First-principles data

| formula | space group | system | functional | remark | computed band gap [eV] | lab value |
|---|---|---|---|---|---|---|
| Ta2Te8ICl | P1, triclinic | - | HSE06+D3(BJ) | - | 0.69 | - |
| Mg3S2Se | Immm, orthorhombic | (100)-oriented surface, t_film = 7.4 Å | DFT-HSE06 | - | 2.60 | - |
| InAl4AsSb4 | Imm2, orthorhombic | - | r2SCANh | - | 1.75 | - |
| Mn2CoZn | P4mm, tetragonal | (110)-oriented surface, t_film = 4.0 Å | HISS | - | 0.00 | - |
| Ti5Co6Ni | Immm, orthorhombic | (001)-oriented surface, t_film = 11.8 Å | DFT-r2SCAN | - | 0.00 | - |
| LuHOSe | P21/m, monoclinic | - | B3PW91 | - | 3.57 | - |
| Ag2CdSiS3Te | Cm, monoclinic | (010)-oriented surface, t_film = 11.8 Å | TM | - | 1.52 | - |
| Sn2GeSi3N8 | Cc | - | DFT-HSE06 | - | 3.50 | - |
| Ag3CuAl3 | I4mm | (110) surface, 10.5 Å film | DFT-HSE06 | - | 0.00 | - |
| FeP4 | - | film with its surfaces parallel to the (110) planes, roughly 9 angstroms thick | PBEsol+DMFT | - | 0.53 | - |
| CuInSe2 | I-42m | - | DFT-HSE06 | - | 2.28 | CuInSe2 (chalcopyrite, I-42d): band gap 1.04 eV |
| SrSeO4 | Cmcm, orthorhombic | - | HSEsol | - | 5.99 | - |
| CrIr3 | Pmmn, orthorhombic | (100)-oriented surface, t_film = 8.5 Å | PBEsol+DMFT | - | 0.00 | - |
| Ru3CuAl2 | P-3m1 | (10-10) surface, 7.3 Å film | DFT-HSE06 | - | 0.00 | - |
| Mg2IrZn2 | C2/c | (001) surface, 13.2 Å film | r2SCAN+SOC | - | 0.00 | - |
| NbMo | Fd-3m, cubic | (311)-oriented surface, t_film = 7.7 Å | DFT-HSE06 | - | 0.00 | - |
| Y4Ag3Zn | P4/mmm | (110) surface, 7.5 Å film | HISS | - | 0.00 | - |
| PtAg3 | R-3m | - | mBEEF | - | 0.00 | - |
| Pt | I4/mmm, tetragonal | - | OFR2 | - | 0.00 | Pt (phase not stated): band gap 0 eV (a metal, no gap) |
| LiFeSn2O6 | C2/c, monoclinic | - | r2SCAN+rVV10 | not the ground state | 1.63 | - |
| Ag5Cu4 | Fmm2, orthorhombic | (010)-oriented surface, t_film = 11.8 Å | HSE12 | - | 0.00 | - |
| Ru3Ir | P63/mmc, hexagonal | - | DFT (LDA) | - | 0.00 | - |
| Zr2NiSi2 | C2/m, monoclinic | (010)-oriented surface, t_film = 3.9 Å | DFT-r2SCAN | - | 0.00 | - |
| Zr3CoGe2 | Pnma, orthorhombic | (100)-oriented surface, t_film = 16.0 Å | DFT-HSE06 | - | 0.00 | - |
| BaBi2As | C2/m, monoclinic | - | DFT-PBEsol | - | 0.00 | - |
| Ca2Pd6Sb | C2/m | (110) surface, 9.7 Å film | DFT-HSE06 | - | 0.00 | - |
| TiCuAl | P-6m2 | (11-20) surface, 6.3 Å film | HSEsol | - | 0.00 | - |
| Cs2Te3 | Cmc21, orthorhombic | (110)-oriented surface, t_film = 6.9 Å | HSE06@PBE | - | 1.87 | - |
| Sc6MnAs2 | - | film with its surfaces parallel to the (10-10) planes, roughly 12 angstroms thick, using the ordered phase's crystallographic axes | HSE03 | - | 0.00 | - |
| Zr2Ru3PdSi3 | Amm2, orthorhombic | (010)-oriented surface, t_film = 16.3 Å | HSE12s | - | 0.00 | - |
| Ba4PbAt4 | - | film with its surfaces parallel to the (001) planes, thickness ≈ 11 Å, indices referred to the ordered cell, Br substituted for the outermost At | DFT-HSE06 | - | 0.93 | - |
| PdAu3In3Sn3 | P3m1, trigonal | (11-20)-oriented surface, t_film = 8.9 Å | DFT-PBEsol | - | 0.00 | - |